formula & symmetry & theory & result \\
\hline
Na2Li8U11W2O44 & P-1, triclinic & r²SCAN & average Bader volume of Na 9.8 Å³; average Bader volume of Li 3.5 Å³; average Bader volume of U 14.2 Å³; average Bader volume of W 9.3 Å³; average Bader volume of O 15.0 Å³ \\
InF4 & C2/m, monoclinic & r²SCAN+rVV10 & average Bader volume of In 11.8 Å³; average Bader volume of F 15.8 Å³ \\
ScHfPd4 & C2/m, monoclinic & r²SCAN & average Bader volume of Sc 10.2 Å³; average Bader volume of Hf 12.9 Å³; average Bader volume of Pd 19.4 Å³ \\
V5MoRu2 & I4/mmm, tetragonal & r²SCAN & average Bader volume of V 10.6 Å³; average Bader volume of Mo 17.0 Å³; average Bader volume of Ru 18.9 Å³ \\
Ti2AlSn & P4/mmm & r²SCAN & average Bader volume of Ti 13.2 Å³; average Bader volume of Al 16.6 Å³; average Bader volume of Sn 27.1 Å³ \\
Pd6Ag5As & Immm, orthorhombic & r²SCAN & average Bader volume of Pd 16.3 Å³; average Bader volume of Ag 16.0 Å³; average Bader volume of As 13.9 Å³ \\
La3BeCrS7 & P63 & r²SCAN & average Bader volume of La 21.1 Å³; average Bader volume of Be 2.0 Å³; average Bader volume of Cr 9.6 Å³; average Bader volume of S 27.7 Å³ \\
Sc5Sn2Ge2 & Cmce, orthorhombic & r²SCAN & average Bader volume of Sc 12.4 Å³; average Bader volume of Sn 38.4 Å³; average Bader volume of Ge 29.6 Å³ \\
Bi12GeO20 & I23, cubic & r²SCAN & average Bader volume of Bi 19.8 Å³; average Bader volume of Ge 7.8 Å³; average Bader volume of O 14.2 Å³ \\
Ta4SiSe8 & F-43m, cubic & r²SCAN & average Bader volume of Ta 14.5 Å³; average Bader volume of Si 13.4 Å³; average Bader volume of Se 26.2 Å³ \\
HgInUCl6 & P-31c, trigonal & r²SCAN+rVV10 & average Bader volume of Hg 40.5 Å³; average Bader volume of In 33.3 Å³; average Bader volume of U 17.6 Å³; average Bader volume of Cl 33.6 Å³ \\
ScTe5 & Cmcm, orthorhombic & r²SCAN+rVV10 & average Bader volume of Sc 11.5 Å³; average Bader volume of Te 37.6 Å³ \\
Ca5Nb4O15 & P-3m1, trigonal & r²SCAN & average Bader volume of Ca 12.7 Å³; average Bader volume of Nb 8.8 Å³; average Bader volume of O 13.7 Å³ \\
Mg2Pd6BP & P-1, triclinic & r²SCAN & average Bader volume of Mg 6.0 Å³; average Bader volume of Pd 19.6 Å³; average Bader volume of B 6.4 Å³; average Bader volume of P 14.6 Å³ \\
BrF3 & Cmc21, orthorhombic & r²SCAN+rVV10 & average Bader volume of Br 17.7 Å³; average Bader volume of F 14.0 Å³ \\
LaAc(BO3)2 & C2/c, monoclinic & r²SCAN & average Bader volume of La 18.1 Å³; average Bader volume of Ac 21.6 Å³; average Bader volume of B 1.6 Å³; average Bader volume of O 15.5 Å³ \\
K10SrSi12 & I-43m, cubic & r²SCAN & average Bader volume of K 24.6 Å³; average Bader volume of Sr 15.7 Å³; average Bader volume of Si 34.9 Å³ \\
TiO2 & I4/mmm, tetragonal & r²SCAN & average Bader volume of Ti 7.1 Å³; average Bader volume of O 14.0 Å³ \\
NiSeO2 & Pm, monoclinic & r²SCAN+U & average Bader volume of Ni 9.8 Å³; average Bader volume of Se 18.8 Å³; average Bader volume of O 12.4 Å³ \\
C14H12Br2N8O4Pd & P-1, triclinic & r²SCAN+rVV10 & average Bader volume of Pd 17.2 Å³; average Bader volume of C 7.4 Å³; average Bader volume of O 18.4 Å³; average Bader volume of N 12.8 Å³; average Bader volume of H 5.4 Å³; average Bader volume of Br 38.7 Å³ \\
Sr4GaGe3 & Pmm2 & r²SCAN & average Bader volume of Sr 21.9 Å³; average Bader volume of Ga 35.9 Å³; average Bader volume of Ge 37.1 Å³ \\
FeRhPt3 & Cmcm, orthorhombic & r²SCAN & average Bader volume of Fe 9.6 Å³; average Bader volume of Rh 14.1 Å³; average Bader volume of Pt 16.3 Å³ \\
CsRb2EuF6 & C2/m, monoclinic & r²SCAN & average Bader volume of Cs 37.0 Å³; average Bader volume of Rb 28.6 Å³; average Bader volume of Eu 15.3 Å³; average Bader volume of F 19.2 Å³ \\
PdGa2Al & Cmcm, orthorhombic & r²SCAN & average Bader volume of Pd 22.9 Å³; average Bader volume of Ga 15.9 Å³; average Bader volume of Al 10.4 Å³ \\
Tm2Cr2C3 & C2/m & r²SCAN & average Bader volume of Tm 14.4 Å³; average Bader volume of Cr 10.7 Å³; average Bader volume of C 13.5 Å³ \\
FrHfCl14 & P1 & r²SCAN+rVV10 & average Bader volume of Fr 42.0 Å³; average Bader volume of Hf 11.5 Å³; average Bader volume of Cl 28.9 Å³ \\
MoAuAl2 & P4/mmm & r²SCAN & average Bader volume of Mo 21.2 Å³; average Bader volume of Au 24.3 Å³; average Bader volume of Al 7.7 Å³ \\
Sc3IrB7 & Cmcm, orthorhombic & r²SCAN & average Bader volume of Sc 9.9 Å³; average Bader volume of Ir 15.4 Å³; average Bader volume of B 9.6 Å³ \\
Nb3PdAu & I4mm, tetragonal & r²SCAN & average Bader volume of Nb 16.1 Å³; average Bader volume of Pd 17.6 Å³; average Bader volume of Au 20.1 Å³ \\
Y8BiSb3Te4 & R-3m, rhombohedral & r²SCAN+rVV10 & average Bader volume of Y 17.1 Å³; average Bader volume of Bi 42.8 Å³; average Bader volume of Sb 41.8 Å³; average Bader volume of Te 41.6 Å³ \\
RbK4CuO2Se & P4/mmm, tetragonal & r²SCAN+rVV10 & average Bader volume of Rb 25.8 Å³; average Bader volume of K 22.6 Å³; average Bader volume of Cu 31.3 Å³; average Bader volume of O 17.5 Å³; average Bader volume of Se 50.5 Å³ \\
Ca2SnBi2 & P63/mmc, hexagonal & r²SCAN+rVV10 & average Bader volume of Ca 16.6 Å³; average Bader volume of Sn 32.1 Å³; average Bader volume of Bi 47.3 Å³ \\